| Crystal | Case | Theory | Remark | Surface-modification-induced change in vacuum level relative to the electrostatic potential at the slab center [eV] |
|---|---|---|---|---|
| 4H-SiC(000-1) with one H per top C atom, after an uptake of 6.1 O nm⁻² | 0.98 nm² cell | RPBE//r2SCAN+rVV10 | a rebuilt layer, which a real surface needn't reach; on the hexagonally stacked one of this polytype's two terraces; r2SCAN+rVV10 missed its lab check on level shifts; this coverage is unstable against its neighbours, or a lower structure was missed | 0.20 |